First-principles data

clean (110) facet of W, reaction HfCp(NMe2)3 → C11H22HfN3* + H* (by C-H scission; HfCp(NMe2)3 = (cyclopentadienyl)tris(dimethylamido)hafnium) at a full inhibitor layer of 2,2,6,6-tetramethyl-3,5-heptanedione (enol) (bound by Hthd → C11H19O2* + ½ H2; 1.3 per nm²), 1.48 nm² periodic slab, gas held at 10 Pa by transition-state theory on optB88-vdW//r2SCAN+rVV10 (remark: not checked against measurements; a product has no bond to the surface, and might desorb; with estimated vibrations) → log10 of the reverse rate constant in s⁻¹ (250 °C) 9.6
amorphous HfO2 with 6.7 OH per nm², reaction Hf(NMe2)4 → HfC8H24N4(H)* (in which the surface's O-H bond parts, with what it took from the surface in brackets; Hf(NMe2)4 = tetrakis(dimethylamido)hafnium) at a full inhibitor layer of ethanethiol (bound by EtSH + OH* → C2H5S* + H2O; 3.3 per nm²), 1.19 nm² cell, gas at 10 Pa by transition-state theory on rev-vdW-DF2//r2SCAN+rVV10 (remark: not checked against measurements; an unconfirmed saddle; one patch of a glass that a learned potential made; with estimated vibrations) → log10 of the reverse rate constant in s⁻¹ (250 °C) 9.5, log10 of the forward rate per site in s⁻¹, ignoring the reverse reaction (250 °C) -1.1
hydroxylated monoclinic ZrO<sub>2</sub> (-111) surface with a bridging OH density of 4.5 nm⁻², reaction O-H* + HfCp2Me2 → O-Hf(C5H5)2Me* + CH4 (HfCp2Me2 = bis(cyclopentadienyl)dimethylhafnium), 1.33 nm² periodic slab, gas held at 10 Pa by transition-state theory on optB88-vdW//r2SCAN+rVV10 (remark: r2SCAN+rVV10 missed its lab check on sticking probabilities) → log10 of the reverse rate constant in s⁻¹ (250 °C) -8.3, log10 of the reaction probability per collision (250 °C) -0.2
Cu2O(100) with 5.6 bridging OH per nm² (a model of copper's native oxide), reaction O-H* + Ru(cymene)(chd) → O-Ru(cymene)(chd·H)* (Ru(cymene)(chd) = (1,3-cyclohexadiene)(p-cymene)ruthenium), 1.43 nm² cell, gas at 10 Pa by transition-state theory on r2SCAN+rVV10 (remark: this method missed its lab check on sticking probabilities; a lower path may exist) → log10 of the reverse rate constant in s⁻¹ (250 °C) 7.4